When a Zn atom (bonded to 4 O; 2.52 Å from the defect) at interstitial H (charge -1; as H on metal; nearest metals Zn at 1.6 Å, Zn at 1.7 Å, Zn at 2.4 Å, Zn at 2.5 Å and In at 3.1 Å) in amorphous In-Zn oxide (In:Zn = 1:5) is calculated with HSE06 on r2SCAN geometries (remark: such values missed their lab check; a learned potential made the glass; usually not the lowest form at this charge), the ⁶⁷Zn quadrupolar coupling constant C_Q is 26.1 MHz.

When a Zn atom (bonded to 4 O; to 5 O without the defect; 3.99 Å from the defect) at an O vacancy holding two H (charge +2; as one H on metal and a hydroxyl; the missing O was bonded to 1 Ga and 3 Zn; nearest metals Zn at 1.9 Å, Zn at 2.0 Å, Zn at 2.3 Å, Ga at 3.1 Å and Zn at 3.4 Å) in amorphous In-Ga-Zn-O (In:Ga:Zn = 2:1:3) is calculated with DFT (r2SCAN) (remark: such values missed their lab check; a learned potential made the glass), the ⁶⁷Zn quadrupolar coupling constant C_Q is 39.4 MHz and the quadrupolar asymmetry parameter ηQ is 0.46.

We ran HSE06 on r2SCAN geometries on a Zn atom (bonded to 4 O at 1.95 to 2.00 Å) (the higher in coupling of 2 such) in amorphous In-Zn-O with In:Zn = 1:3 (undefected host, quenched structure no. 7) (remark: such values missed their lab check; a learned potential made the glass) and found that its ⁶⁷Zn quadrupolar coupling constant C_Q is 17.4 MHz.

We ran DFT (r2SCAN) on a Zn atom (bonded to 4 O; 3.61 Å from the defect) at interstitial H (charge -1; as H on metal; nearest metals Zn at 1.7 Å, Zn at 1.8 Å, In at 2.9 Å, Zn at 3.0 Å and Zn at 3.2 Å) in amorphous In-Zn-O with In:Zn = 1:2 (remark: such values missed their lab check; a learned potential made the glass; usually not the lowest form at this charge) and found that its ⁶⁷Zn quadrupolar coupling constant C_Q is -15.0 MHz and its quadrupolar asymmetry parameter ηQ is 0.73.

When a Zn atom (bonded to 4 O; 2.64 Å from the defect) at an O vacancy with one H 2.2 Å away (charge -1; as H on metal; the missing O was bonded to 2 Ga and 2 Zn; the metals nearest to the vacant site are Ga at 1.4 Å, Ga at 1.6 Å, Zn at 2.1 Å, Zn at 2.6 Å and Zn at 2.7 Å) in amorphous Ga-Zn oxide (Ga:Zn = 1:1) is calculated with DFT (r2SCAN) (remark: such values missed their lab check; a learned potential made the glass; metals trap two of the electrons), the ⁶⁷Zn quadrupolar coupling constant C_Q is 36.3 MHz and the quadrupolar asymmetry parameter ηQ is 0.50.

When a Zn atom (bonded to 4 O; 3.60 Å from the defect) at an O vacancy (charge +2; the missing O was bonded to 2 Ga and 1 Zn; nearest metals Zn at 2.8 Å, Ga at 2.9 Å, Ga at 3.0 Å, Zn at 3.0 Å and Ga at 3.3 Å) in amorphous Ga-Zn oxide (Ga:Zn = 1:2) is calculated with HSE06 on r2SCAN geometries (remark: such values missed their lab check; a learned potential made the glass; includes a lasting rearrangement of the glass; the sign means little, as η is near 1), the ⁶⁷Zn quadrupolar coupling constant C_Q is -21.0 MHz.

We ran HSE06 on r2SCAN geometries on a Zn atom (bonded to 5 O at 1.93 to 2.24 Å) in amorphous In-Zn-O with In:Zn = 2:1 (undefected host, quenched structure no. 7) (remark: such values missed their lab check; a learned potential made the glass) and found that its ⁶⁷Zn quadrupolar coupling constant C_Q is -22.4 MHz.

When a Zn atom (bonded to 4 O; 2.37 Å from the defect) at interstitial H (charge -1; as a hydroxyl; nearest metals Zn at 2.3 Å, Zn at 2.4 Å, Zn at 2.6 Å, Ga at 2.6 Å and Zn at 2.6 Å) in amorphous Ga-Zn-O with Ga:Zn = 1:5 is calculated with LAK on r2SCAN geometries (remark: such values missed their lab check; a learned potential made the glass; metals trap two of the electrons, and in HSE06 such forms are almost never as stable as charge +1; includes a lasting rearrangement of the glass), the ⁶⁷Zn quadrupolar coupling constant C_Q is 16.5 MHz.

When a Zn atom (bonded to 4 O; 2.66 Å from the defect) at an O vacancy holding two H (charge +2; as one H on metal and a hydroxyl; the missing O was bonded to 3 In and 1 Zn; nearest metals In at 2.2 Å, In at 2.4 Å, Zn at 2.5 Å, In at 3.1 Å and In at 3.2 Å) in amorphous In-Ga-Zn-O (In:Ga:Zn = 1:3:6) is calculated with HSE06 on r2SCAN geometries (remark: such values missed their lab check; a learned potential made the glass), the ⁶⁷Zn quadrupolar coupling constant C_Q is -13.9 MHz.

We ran DFT (r2SCAN) on a Zn atom (bonded to 4 O at 1.93 to 2.31 Å) in amorphous Ga-Zn-O with Ga:Zn = 2:1 (undefected host, quenched structure no. 3) (remark: such values missed their lab check; a learned potential made the glass) and found that its ⁶⁷Zn quadrupolar coupling constant C_Q is 33.8 MHz and its quadrupolar asymmetry parameter ηQ is 0.62.

When a Zn atom (bonded to 4 O; 3.65 Å from the defect) at an O vacancy holding one H (charge +1; as H on metal; the missing O was bonded to 2 Ga and 1 Zn; nearest metals Ga at 1.9 Å, Ga at 1.9 Å, Zn at 2.3 Å, Zn at 3.6 Å and Zn at 3.7 Å) in amorphous In-Ga-Zn oxide (In:Ga:Zn = 1:4:1) is calculated with HSE06 on r2SCAN geometries (remark: such values missed their lab check; a learned potential made the glass), the ⁶⁷Zn quadrupolar coupling constant C_Q is 41.4 MHz.

When a Zn atom (bonded to 4 O; 3.78 Å from the defect) at an O vacancy (charge +2; the missing O was bonded to 4 Zn; nearest metals Zn at 2.0 Å, Zn at 2.1 Å, Zn at 2.1 Å, Zn at 2.3 Å and Ga at 3.3 Å) in amorphous In-Ga-Zn oxide (In:Ga:Zn = 5:1:6) is calculated with LAK on r2SCAN geometries (remark: such values missed their lab check; a learned potential made the glass), the ⁶⁷Zn quadrupolar coupling constant C_Q is 20.8 MHz.

When a Zn atom (bonded to 4 O at 1.92 to 2.03 Å) (the 3rd highest in coupling of 3 such) in amorphous In-Zn oxide (In:Zn = 1:1) (defect-free, quenched sample 7) is calculated with HSE06 on r2SCAN geometries (remark: such values missed their lab check; a learned potential made the glass), the ⁶⁷Zn quadrupolar coupling constant C_Q is -22.1 MHz.